Q: What does r²SCAN give for Ag2Zn2AlGaSe6 (space group P1, No. 1) (-4.5% uniaxial strain along [010])?
A: The calculated Eg^dir is 0.880 eV.

Task: estimate the PBEsol result for C3H9Br2ITe (space group C2/c, No. 15).
Answer: calculated Eg^dir 2.127 eV

Q: What does PBEsol give for BaMgAg2Nb2O8 (space group P-3, No. 147)?
A: The calculated Eg^dir is 2.870 eV.

Task: estimate the evGW@r2SCAN result for PtSeO4 (space group Cmcm, No. 63).
Answer: calculated Eg^dir 1.578 eV